DFT results

Q: What does r2SCAN give for the Zn 2p core level of Pd3Zn2Al (P-3m1, no. 164) (reference: zinc, in space group 194)?
A: The binding energy from the Fermi level is 1021.48 eV, the binding energy shift is -0.32 eV, the initial state part of the shift is -0.52 eV and the screening part of the shift is 0.20 eV.